First-principles data

Compound & System & Method & Remark & 1-sigma scatter of the oxygen 1s core-electron binding energy shift (ΔCEBE) across 32 sites [eV] \\
\hline
amorphous InGaZnO4 (cooled at 270 K/ps) & O atom (of those within 4 Å) whose 1s level changes most at an O vacancy (charge +2) & r2SCAN ΔSCF & not checked against measurements; a learned potential made the glass; some sites aren't minima in HSE06; some sites include a lasting rearrangement of the glass & 0.56 \\